In2AlMoO6 in R3, #146
functional: r²SCAN+U
per-axis rms displacement of In atoms from equilibrium at 0 K: 0.032 angstrom
per-axis rms displacement of Al atoms from equilibrium at 0 K: 0.043 angstrom
per-axis rms displacement of Mo atoms from equilibrium at 0 K: 0.030 angstrom
per-axis rms displacement of O atoms from equilibrium at 0 K: 0.052 angstrom

MgGeTeO6 in P-31c, #163
functional: r2SCAN
per-axis rms displacement of Mg atoms from equilibrium at 0 K: 0.053 angstrom
per-axis rms displacement of Ge atoms from equilibrium at 0 K: 0.033 angstrom
per-axis rms displacement of Te atoms from equilibrium at 0 K: 0.028 angstrom
per-axis rms displacement of O atoms from equilibrium at 0 K: 0.051 angstrom

AgCuFeF6 in C2/c, #15
functional: r²SCAN+U
per-axis rms displacement of Ag atoms from equilibrium at 0 K: 0.048 angstrom
per-axis rms displacement of Cu atoms from equilibrium at 0 K: 0.048 angstrom
per-axis rms displacement of Fe atoms from equilibrium at 0 K: 0.046 angstrom
per-axis rms displacement of F atoms from equilibrium at 0 K: 0.069 angstrom

YCuS2 in Pnma, #62
functional: r2SCAN
per-axis rms displacement of Y atoms from equilibrium at 0 K: 0.041 angstrom
per-axis rms displacement of Cu atoms from equilibrium at 0 K: 0.056 angstrom
per-axis rms displacement of S atoms from equilibrium at 0 K: 0.051 angstrom